Simulation summary

monoclinic HfO2 (space group P2_1/c, monoclinic), Ta–Ca defect pair (Ta_Hf–Ca_Hf), charge 0, spin 1/2, about C1 symmetry, nucleus: Ta with 7 O at 1.87 to 2.24 Å, part of the defect, 3.85 Å from the atom with the most spin by HSE06 (remark: this charge is never the stable one) → net spin on the atom (in its Voronoi cell) 0.000 electrons
diamond cubic Si (space group Fd-3m), Bi on Si's site next to Pt on Si's site, charge 0, spin 1/2, about Cs symmetry, nucleus: Si with 4 Si at 2.35 to 2.36 Å, 3.47 Å from the atom with the most spin by PBEsol on HSE06 geometries (remark: the ground state is unsure) → net spin on the atom (in its Voronoi cell) 0.030 electrons
4H-SiC (space group P63mc), B on Si's site next to Be on Si's site, 4H polytype, charge 0, spin 1/2, on the hexagonal site of Si and the hexagonal site of Si, about C1 symmetry, nucleus: C with 1 Be at 1.82 Å and 3 Si at 1.86 to 1.87 Å, with the most spin by r2SCAN on HSE06 geometries (remark: the cell is far too small for this state) → net spin on the atom (in its Voronoi cell) 0.073 electrons
diamond-cubic Ge (space group Fd-3m), In on Ge's site next to a vacancy of Ge, at the measured lattice, charge -2, spin 1/2, about C2h symmetry, nucleus: In with 6 Ge at 2.83 to 2.86 Å, part of the defect, 2.85 Å from the atom with the most spin by PBEsol on HSE06 geometries (remark: probably depends on the cell's size; sensitive to the k-mesh) → net spin on the atom (in its Voronoi cell) 0.011 electrons